Computed values

r2SCAN meta-GGA predicts that ordered Hg0.5Zn0.5Se (space group #122) has a compression modulus of 57 GPa.

DFT (PBEsol) gives IrNiSi (space group P4/nmm) a V/N of 12.2 Å^3/atom.